Computed values

When three-step thermal ALD of NbSi2 with Nb(CH3O)5, SiHCl3 and H2 pulses, in that order, on Si-terminated NbSi2(10-12) (doses: 10 Pa for 2 s then 100 Pa for 10 s then 100 Pa for 10 s, with 5 s purges) is calculated with a mean-field microkinetic model on rev-vdW-DF2 (worse than guessing on published processes) (remark: this model missed its lab check; growth from the precursor alone may be false; the model has no sink for the precursor's carbon, so any that stays limits growth; some by-products' volatility is assumed; saturation is unsure, as dense layers rebuild the surface; no growth of NbSi2, with solid SiO2 favoured; that may be false, as this functional puts deposition too far uphill), the net number of Nb atoms deposited per unit area per cycle at 300 °C is -0.032 atoms/nm² and the net number of Si atoms deposited per unit area per cycle at 300 °C is -0.064 atoms/nm².